Q: What does r2SCAN+rVV10 give for CdAl12O19 (space group P63/mmc)?
A: The density is 4.24 g/cm³, the energy above competing phases is 33 meV/atom and the cohesive energy is 6.34 eV/atom.

Q: What does r2SCAN meta-GGA give for tetragonal GdBi (gadolinium bismuthide) (space group P4/mmm)?
A: The density is 10.32 g/cm³, the energy above competing phases is 317 meV/atom, the cohesive energy is 3.92 eV/atom and the states at Fermi level is 0.82 per eV per atom.

Q: What does r2SCAN meta-GGA give for monoclinic Cu₂GaS₃ (space group Cc)?
A: The density is 4.46 g/cm³, the energy above competing phases is -4 meV/atom, the cohesive energy is 3.83 eV/atom and the states at Fermi level is 0.50 per eV per atom.

Q: What does r2SCAN meta-GGA give for orthorhombic Co₃Ge₅Tb₂ (space group Ibam)?
A: The density is 8.84 g/cm³, the energy above competing phases is -5 meV/atom and the states at Fermi level is 0.47 per eV per atom.

Task: estimate the r2SCAN+rVV10 result for orthorhombic Ag₂Se (silver selenide) (space group Pnma).
Answer: density 8.18 g/cm³, energy above competing phases 12 meV/atom and cohesive energy 3.13 eV/atom
Experimentally, Ag2Se (P212121) has a density of 8 g/cm³ and a cohesive energy of 2.91 eV per atom (heats of formation).

Task: estimate the r2SCAN meta-GGA result for rhombohedral InScTe₃ (space group R3m).
Answer: density 5.29 g/cm³, energy above competing phases 11 meV/atom and cohesive energy 3.59 eV/atom

Task: estimate the r2SCAN+rVV10 result for Cu2MgSiSe4 (space group Pmn21).
Answer: density 4.74 g/cm³, energy above competing phases 21 meV/atom and cohesive energy 3.83 eV/atom
Measurements on it find a density of 4.676 g/cm³ (orthorhombic, single crystal, calculated from X-ray cell).

Task: estimate the rev-vdW-DF2 result for orthorhombic AsGaSe (space group Pnma).
Answer: density 5.00 g/cm³ and energy above competing phases 25 meV/atom

Q: What does r2SCAN meta-GGA give for tetragonal ordered Ba₀.₈Sr₀.₂O (space group I4/m)?
A: The density is 5.82 g/cm³, the energy above competing phases is 15 meV/atom and the cohesive energy is 5.20 eV/atom.

Task: estimate the r2SCAN+rVV10 result for tetragonal Cu₂Sb₂Sr (space group P4/nmm).
Answer: density 6.89 g/cm³, cohesive energy 3.67 eV/atom and states at Fermi level 0.285 per eV per atom

Task: estimate the GGA-PBEsol result for cubic Ru₂ScTa (space group Fm3̄m).
Answer: density 11.44 g/cm³, energy above competing phases -55 meV/atom and states at Fermi level 0.11 per eV per atom

Task: estimate the r2SCAN meta-GGA result for orthorhombic Gd₂MoO₆ (space group P2₁2₁2₁).
Answer: density 6.98 g/cm³, energy above competing phases 36 meV/atom and cohesive energy 6.52 eV/atom

Task: estimate the r2SCAN+rVV10 result for cubic AsLa₃O (space group Pm3̄m).
Answer: density 7.11 g/cm³, energy above competing phases 251 meV/atom, cohesive energy 5.45 eV/atom and states at Fermi level 0.95 per eV per atom

Q: What does r2SCAN meta-GGA give for trigonal Pt₃S₆SnTl₂ (space group P3̄m1)?
A: The density is 7.67 g/cm³, the energy above competing phases is -47 meV/atom and the cohesive energy is 4.11 eV/atom.

Q: What does r2SCAN meta-GGA give for CrB-type GaSc?
A: The density is 4.78 g/cm³, the cohesive energy is 4.12 eV/atom and the states at Fermi level is 0.649 per eV per atom.

Task: estimate the r2SCAN+U result for monoclinic Mo₂Ni₃O₁₁Te (space group C2/m).
Answer: density 5.40 g/cm³ and energy above competing phases -4 meV/atom

Q: What does r2SCAN meta-GGA give for NaMn3S6 (space group P-3m1)?
A: The density is 3.38 g/cm³, the energy above competing phases is 46 meV/atom, the cohesive energy is 3.73 eV/atom and the states at Fermi level is 0.31 per eV per atom.

Q: What does r2SCAN+rVV10 give for monoclinic AgInSe₃Zn (space group Cc)?
A: The density is 5.63 g/cm³, the energy above competing phases is 17 meV/atom and the cohesive energy is 3.18 eV/atom.

Task: estimate the r2SCAN meta-GGA result for rock salt hafnium nitride (space group Fm3̄m).
Answer: density 13.80 g/cm³, energy above competing phases 39 meV/atom, cohesive energy 7.45 eV/atom and states at Fermi level 0.30 per eV per atom
When it is measured, the density is 13.9 g/cm³ (cubic) and the cohesive energy is 7.57 eV per atom (cubic, atomization energy from thermochemical data at 298 K).

Task: estimate the r2SCAN meta-GGA result for rhombohedral Fe₃IrSc₂ (space group R3̄m).
Answer: density 8.15 g/cm³, energy above competing phases -20 meV/atom, cohesive energy 5.34 eV/atom and states at Fermi level 0.38 per eV per atom

Task: estimate the r2SCAN meta-GGA result for cubic Cs₁₂Rb (space group Im3̄).
Answer: density 1.75 g/cm³, energy above competing phases 25 meV/atom, cohesive energy 0.67 eV/atom and states at Fermi level 1.19 per eV per atom

Q: What does r2SCAN+rVV10 give for Li2Ba2ThS5 (space group C2/m)?
A: The density is 4.57 g/cm³, the energy above competing phases is -8 meV/atom and the cohesive energy is 5.11 eV/atom.

Q: What does r2SCAN meta-GGA give for WAl12 (space group Im-3)?
A: The density is 3.94 g/cm³, the energy above competing phases is 18 meV/atom, the cohesive energy is 4.00 eV/atom and the states at Fermi level is 0.27 per eV per atom.
In the lab, WAl12 (Im-3) shows a density of 3.869 g/cm³ (X-ray).

Q: What does r2SCAN meta-GGA give for triclinic Ba₆F₃₄Mg₁₁ (space group P1̄)?
A: The density is 4.30 g/cm³, the energy above competing phases is 2 meV/atom and the cohesive energy is 5.16 eV/atom.